{"compound": "intermetallic LaSc2Zn", "space_group": "P4/mmm, tetragonal", "method": "r²SCAN", "mean Bader atomic volume of lanthanum [Å^3]": 34.7, "mean Bader atomic volume of scandium [Å^3]": 17.0, "mean Bader atomic volume of zinc [Å^3]": 28.9}